First-principles data

compound & case & theory & remark & ν_imag(TS) (lower bound) [cm^-1] \\
\hline
hydroxylated α-Al2O3(0001) (5.1 nm⁻² terminal OH, 5.1 nm⁻² bridging OH) & etch step *Al + *OH + HCl(g) → *Al-Cl + H2O(g) (HCl turning OH into H2O), 1.37 nm² cell & r2SCAN+rVV10 & the saddle covers only a later part of the step; so low a frequency is only rough & 86 \\
Si0.5Ge0.5(100) fully covered by OH–Si–Ge–H dimers, with the adsorbates on alternating sides of the row & etch step (*GeH)(*Si)2Si(OH) + HBr(g) → (*GeH)(*Si)2SiBr + H2O(g) (HBr replacing OH), at the Si that starts bonded to O at 1.66, Si at 2.35, Si at 2.36 and Ge at 2.47 Å, whose 1.66 Å bond breaks, 1.22 nm² cell & r2SCAN+rVV10 & one random arrangement of the alloy; so low a frequency is only rough & 77 \\
germanium (100) surface in the 2×1 reconstruction with one hydrogen atom at each end of every dimer & etch step (*Ge)2(*GeH)Ge• + PF5(g) → (*Ge)2(*GeH)GeF + PF4(g) (the dangling bond taking F from PF5), 1.28 nm² cell & r2SCAN+rVV10 & a state is metallic, and so sensitive to the k-mesh; other bonds change too; so low a frequency is only rough & 119 \\
pristine (110) facet of rutile-phase GeO2 & etch step CF4(g) → CF3 (on 1 O) + F (on 1 Ge) (CF4 breaking its C-F bond), 1.07 nm² cell & r2SCAN+rVV10 & sensitive to the slab's thickness; so low a frequency is only rough & 172 \\